Calculated properties

polar orthorhombic Hf0.5Zr0.5O2 (space group 29) with cation-site Ho at 18.8% and compensating O vacancies on 4.69% of the O sublattice, at zero stress, single quasirandom Hf13Zr13Ho6O61 supercell without domain walls, tensor axes: 1 long axis, 3 along P (P = 0 in fluorite)
functional: LDA
remark: not checked against measurements; the polar phase is strongly distorted; a more distorted form of the stress-free polar phase is lower
piezoelectric stress constant e31: 3.72 C m⁻²
piezoelectric stress constant e32: 0.66 C m⁻²
piezoelectric stress constant e15: 0.49 C m⁻²
piezoelectric stress constant e24: 0.85 C m⁻²

Sc-substituted wurtzite ZnO (cation-site fraction 8.33%) with compensating cation vacancies (cation-site fraction 4.17%), zero stress, one Zn42Sc4O48 special quasirandom structure (SQS), single-domain
functional: r2SCAN+rVV10
remark: not checked against measurements
piezoelectric stress constant e31: -0.56 C m⁻²
piezoelectric stress constant e15: -0.42 C m⁻²
thin-film piezoelectric stress constant e31,f (clamped): -1.76 C m⁻²